Calculated properties

r2SCAN with semicore states run on amorphous multicomponent oxide with In, Ga and Zn cations in a mole ratio of 1:1:2, O atom (bonded to 3 In and 1 Zn at 2.09 to 2.15 Å), sample 8, generated by quenching, no defect introduced (remark: such values missed their lab check; a learned potential made the glass) finished: ¹⁷O quadrupole coupling C_Q (eQV_zz/h) = 2.72 MHz
r2SCAN meta-GGA run on In2O3 in the amorphous state, O atom (bonded to 3 In; to 4 In without the defect; 3.06 Å from the defect) at an O vacancy holding one H (charge +1; as H on metal; the missing O was bonded to 4 In; nearest metals In at 2.0 Å, In at 2.3 Å, In at 2.4 Å, In at 2.8 Å and In at 4.0 Å) (remark: such values missed their lab check; a learned potential made the glass) finished: ¹⁷O quadrupole coupling C_Q (eQV_zz/h) = 5.09 MHz, electric field gradient asymmetry parameter = 0.15
LAK on r2SCAN geometries run on amorphous multicomponent oxide with In, Ga and Zn cations in a mole ratio of 2:1:1, O atom (bonded to 3 In and 1 Zn; 3.29 Å from the defect) at an O vacancy with one H 2.6 Å away (charge -1; as H on metal; the missing O was bonded to 1 In, 1 Ga and 2 Zn; the metals nearest to the vacant site are Ga at 1.6 Å, In at 1.7 Å, Zn at 2.2 Å, Zn at 2.3 Å and Zn at 3.6 Å) (remark: such values missed their lab check; a learned potential made the glass; metals trap two of the electrons, and in HSE06 such forms are almost never as stable as charge +1) finished: ¹⁷O quadrupole coupling C_Q (eQV_zz/h) = -2.25 MHz
r2SCAN meta-GGA run on amorphous ternary oxide containing indium and gallium in a mole ratio of 1 to 1, O atom (bonded to 3 In; 3.11 Å from the defect) at an O vacancy holding one H (charge +1; as H on metal; the missing O was bonded to 2 In and 2 Ga; nearest metals Ga at 2.1 Å, In at 2.2 Å, Ga at 2.4 Å, In at 2.9 Å and In at 3.4 Å) (remark: such values missed their lab check; a learned potential made the glass; the structure isn't a minimum in HSE06) finished: ¹⁷O quadrupole coupling C_Q (eQV_zz/h) = 4.35 MHz, electric field gradient asymmetry parameter = 0.73
r2SCAN with semicore states run on amorphous ternary oxide containing indium and gallium in a mole ratio of 1 to 2, O atom (bonded to 1 In and 2 Ga at 1.82 to 2.17 Å), sample 8, generated by quenching, no defect introduced (remark: such values missed their lab check; a learned potential made the glass) finished: ¹⁷O quadrupole coupling C_Q (eQV_zz/h) = 6.13 MHz
r2SCAN meta-GGA run on amorphous In-Ga oxide (In:Ga = 3:1), O atom (bonded to 3 In; 3.82 Å from the defect) at interstitial H (charge -1; as H on metal; nearest metals In at 1.8 Å, In at 1.9 Å, In at 3.0 Å, In at 3.1 Å and In at 3.1 Å) (remark: such values missed their lab check; a learned potential made the glass; usually not the lowest form at this charge) finished: ¹⁷O quadrupole coupling C_Q (eQV_zz/h) = 4.38 MHz, electric field gradient asymmetry parameter = 0.18
r2SCAN meta-GGA run on amorphous ternary oxide containing gallium and zinc in a mole ratio of 1 to 2, O atom (bonded to 1 Ga and 2 Zn; 3.78 Å from the defect) at an O vacancy holding one H (charge +1; as H on metal; the missing O was bonded to 1 Ga and 3 Zn; nearest metals Ga at 1.8 Å, Zn at 2.0 Å, Zn at 2.3 Å, Zn at 3.1 Å and Ga at 3.4 Å) (remark: such values missed their lab check; a learned potential made the glass; includes a lasting rearrangement of the glass) finished: ¹⁷O quadrupole coupling C_Q (eQV_zz/h) = 4.43 MHz, electric field gradient asymmetry parameter = 0.82
r2SCAN meta-GGA run on amorphous In-Ga-Zn oxide (In:Ga:Zn = 1:4:1), O atom (of a hydroxyl; neighbours Zn at 1.91 Å (which has 4 O), In at 2.18 Å (6 O); H at 0.973 Å; 0.97 Å from the defect) at interstitial H (charge +1; as a hydroxyl; nearest metals Zn at 2.4 Å, Ga at 2.6 Å, In at 2.7 Å, Ga at 2.9 Å and Ga at 3.3 Å) (remark: such values missed their lab check; a learned potential made the glass) finished: ¹⁷O quadrupole coupling C_Q (eQV_zz/h) = -6.19 MHz, electric field gradient asymmetry parameter = 0.74
r2SCAN with semicore states run on amorphous ternary oxide containing gallium and zinc in a mole ratio of 1 to 1, O atom (bonded to 1 Ga and 3 Zn at 1.89 to 2.10 Å), sample 6, generated by quenching, no defect introduced (remark: such values missed their lab check; a learned potential made the glass; the sign means little, as η is near 1) finished: ¹⁷O quadrupole coupling C_Q (eQV_zz/h) = -3.43 MHz
LAK on r2SCAN geometries run on amorphous multicomponent oxide with In, Ga and Zn cations in a mole ratio of 4:1:1, O atom (bonded to 2 In and 1 Ga; 3.28 Å from the defect) at interstitial H (charge -1; as a hydroxyl; nearest metals Zn at 2.4 Å, In at 2.6 Å, In at 2.7 Å, In at 3.0 Å and In at 3.3 Å) (remark: such values missed their lab check; a learned potential made the glass; metals trap two of the electrons, and in HSE06 such forms are almost never as stable as charge +1; includes a lasting rearrangement of the glass) finished: ¹⁷O quadrupole coupling C_Q (eQV_zz/h) = 4.62 MHz
r2SCAN meta-GGA run on amorphous multicomponent oxide with In, Ga and Zn cations in a mole ratio of 5:1:6, O atom (bonded to 2 In and 2 Zn; 3.37 Å from the defect) at an O vacancy holding two H (charge 0; as one H on metal and a hydroxyl; the missing O was bonded to 2 In and 1 Ga; nearest metals Ga at 1.9 Å, In at 2.3 Å, In at 2.5 Å, Zn at 3.2 Å and Zn at 3.8 Å) (remark: such values missed their lab check; a learned potential made the glass; it may ionize in a larger cell) finished: ¹⁷O quadrupole coupling C_Q (eQV_zz/h) = 4.57 MHz, electric field gradient asymmetry parameter = 0.67
r2SCAN meta-GGA run on amorphous ternary oxide containing gallium and zinc in a mole ratio of 1 to 5, O atom (bonded to 1 Ga and 3 Zn; 3.14 Å from the defect) at an O vacancy (charge 0; the missing O was bonded to 1 Ga and 3 Zn; nearest metals Zn at 1.6 Å, Ga at 1.6 Å, Zn at 2.4 Å, Zn at 2.4 Å and Ga at 3.2 Å) (remark: such values missed their lab check; a learned potential made the glass) finished: ¹⁷O quadrupole coupling C_Q (eQV_zz/h) = 3.85 MHz, electric field gradient asymmetry parameter = 0.52
HSE06 on r2SCAN geometries run on amorphous ternary oxide containing indium and zinc in a mole ratio of 1 to 1, O atom (bonded to 4 In; 3.80 Å from the defect) at interstitial H (charge -1; as a hydroxyl; nearest metals In at 2.5 Å, In at 2.5 Å, In at 2.7 Å, Zn at 2.8 Å and In at 2.9 Å) (remark: such values missed their lab check; a learned potential made the glass; it may ionize in a larger cell; metals trap two of the electrons, and in HSE06 such forms are almost never as stable as charge +1) finished: ¹⁷O quadrupole coupling C_Q (eQV_zz/h) = 2.57 MHz
r2SCAN meta-GGA run on amorphous In-Zn oxide (In:Zn = 1:5), O atom (bonded to 2 In and 2 Zn; 3.45 Å from the defect) at an O vacancy with one H 2.2 Å away (charge -1; as H on metal; the missing O was bonded to 4 Zn; the metals nearest to the vacant site are Zn at 1.6 Å, Zn at 1.6 Å, Zn at 1.9 Å, Zn at 2.3 Å and Zn at 3.4 Å) (remark: such values missed their lab check; a learned potential made the glass; it may ionize in a larger cell; metals trap two of the electrons, and in HSE06 such forms are almost never as stable as charge +1) finished: ¹⁷O quadrupole coupling C_Q (eQV_zz/h) = 2.10 MHz, electric field gradient asymmetry parameter = 0.76
HSE06 on r2SCAN geometries run on amorphous ternary oxide containing indium and gallium in a mole ratio of 2 to 1, O atom (bonded to 2 In and 2 Ga; to 1 In and 2 Ga without the defect; 2.71 Å from the defect) at interstitial H (charge -1; as H on metal; nearest metals In at 1.8 Å, In at 1.8 Å, Ga at 3.0 Å, Ga at 3.1 Å and In at 3.3 Å) (remark: such values missed their lab check; a learned potential made the glass; usually not the lowest form at this charge) finished: ¹⁷O quadrupole coupling C_Q (eQV_zz/h) = -4.74 MHz
r2SCAN meta-GGA run on amorphous multicomponent oxide with In, Ga and Zn cations in a mole ratio of 2:1:3, O atom (bonded to 3 In and 1 Zn; 3.79 Å from the defect) at interstitial H (charge +1; as a hydroxyl; nearest metals Zn at 2.3 Å, Ga at 2.5 Å, Ga at 2.6 Å, In at 2.6 Å and In at 2.9 Å) (remark: such values missed their lab check; a learned potential made the glass) finished: ¹⁷O quadrupole coupling C_Q (eQV_zz/h) = 2.20 MHz, electric field gradient asymmetry parameter = 0.06
r2SCAN meta-GGA run on amorphous multicomponent oxide with In, Ga and Zn cations in a mole ratio of 3:1:1, O atom (bonded to 4 In; 3.72 Å from the defect) at an O vacancy holding one H (charge -1; as H on metal; the missing O was bonded to 2 In, 1 Ga and 1 Zn; nearest metals Zn at 2.0 Å, Ga at 2.1 Å, In at 2.3 Å, In at 2.5 Å and In at 3.2 Å) (remark: such values missed their lab check; a learned potential made the glass; it may ionize in a larger cell; metals trap two of the electrons, and in HSE06 such forms are almost never as stable as charge +1) finished: ¹⁷O quadrupole coupling C_Q (eQV_zz/h) = 3.92 MHz, electric field gradient asymmetry parameter = 0.42
r2SCAN meta-GGA run on amorphous ternary oxide containing indium and zinc in a mole ratio of 1 to 2, O atom (bonded to 4 Zn; 3.50 Å from the defect) at an O vacancy with one H 2.4 Å away (charge -1; as H on metal; the missing O was bonded to 2 In and 2 Zn; the metals nearest to the vacant site are In at 1.8 Å, Zn at 2.2 Å, In at 2.4 Å, Zn at 2.4 Å and Zn at 3.5 Å) (remark: such values missed their lab check; a learned potential made the glass; it may ionize in a larger cell; metals trap two of the electrons, and in HSE06 such forms are almost never as stable as charge +1) finished: ¹⁷O quadrupole coupling C_Q (eQV_zz/h) = 3.85 MHz, electric field gradient asymmetry parameter = 0.28
LAK on r2SCAN geometries run on amorphous In-Ga-Zn oxide (In:Ga:Zn = 1:3:2), O atom (bonded to 2 Ga and 1 Zn; 3.19 Å from the defect) at an O vacancy (charge 0; the missing O was bonded to 1 In and 2 Ga; nearest metals Ga at 1.8 Å, In at 1.8 Å, Ga at 2.8 Å, Ga at 3.3 Å and Zn at 3.3 Å) (remark: such values missed their lab check; a learned potential made the glass; the sign means little, as η is near 1) finished: ¹⁷O quadrupole coupling C_Q (eQV_zz/h) = -3.46 MHz
LAK on r2SCAN geometries run on amorphous multicomponent oxide with In, Ga and Zn cations in a mole ratio of 2:3:1, O atom (bonded to 2 In and 2 Ga; to 1 In and 2 Ga without the defect; 3.79 Å from the defect) at an O vacancy holding one H (charge -1; as H on metal; the missing O was bonded to 1 In and 2 Ga; nearest metals Ga at 1.7 Å, In at 1.8 Å, Ga at 2.1 Å, Ga at 3.0 Å and Ga at 3.5 Å) (remark: such values missed their lab check; a learned potential made the glass; the structure isn't a minimum in HSE06; metals trap two of the electrons, and in HSE06 such forms are almost never as stable as charge +1; includes a lasting rearrangement of the glass) finished: ¹⁷O quadrupole coupling C_Q (eQV_zz/h) = 4.60 MHz
HSE06 on r2SCAN geometries run on amorphous ternary oxide containing gallium and zinc in a mole ratio of 2 to 1, O atom (bonded to 2 Ga and 1 Zn; 2.88 Å from the defect) at interstitial H (charge -1; as H on metal; nearest metals Ga at 1.6 Å, Ga at 2.7 Å, Zn at 2.8 Å, Zn at 3.0 Å and Ga at 3.0 Å) (remark: such values missed their lab check; a learned potential made the glass; usually not the lowest form at this charge; includes a lasting rearrangement of the glass) finished: ¹⁷O quadrupole coupling C_Q (eQV_zz/h) = -3.56 MHz
LAK on r2SCAN geometries run on Ga2O3 in the amorphous state, O atom (bonded to 3 Ga; 3.86 Å from the defect) at interstitial H (charge +1; as a hydroxyl; nearest metals Ga at 2.4 Å, Ga at 2.7 Å, Ga at 3.1 Å, Ga at 3.3 Å and Ga at 3.3 Å) (remark: such values missed their lab check; a learned potential made the glass) finished: ¹⁷O quadrupole coupling C_Q (eQV_zz/h) = 5.58 MHz
LAK on r2SCAN geometries run on amorphous ternary oxide containing indium and zinc in a mole ratio of 2 to 1, O atom (bonded to 3 In and 1 Zn; 2.90 Å from the defect) at interstitial H (charge -1; as H on metal; nearest metals In at 1.9 Å, In at 2.0 Å, In at 2.2 Å, In at 3.0 Å and Zn at 3.3 Å) (remark: such values missed their lab check; a learned potential made the glass; usually not the lowest form at this charge; includes a lasting rearrangement of the glass) finished: ¹⁷O quadrupole coupling C_Q (eQV_zz/h) = 0.84 MHz
LAK on r2SCAN geometries run on amorphous multicomponent oxide with In, Ga and Zn cations in a mole ratio of 1:1:4, O atom (bonded to 2 Ga and 2 Zn; 3.85 Å from the defect) at interstitial H (charge -1; as a hydroxyl; nearest metals Zn at 2.3 Å, Zn at 2.5 Å, Zn at 2.5 Å, Zn at 2.6 Å and Ga at 2.9 Å) (remark: such values missed their lab check; a learned potential made the glass; it may ionize in a larger cell; metals trap two of the electrons, and in HSE06 such forms are almost never as stable as charge +1; includes a lasting rearrangement of the glass; the sign means little, as η is near 1) finished: ¹⁷O quadrupole coupling C_Q (eQV_zz/h) = 2.19 MHz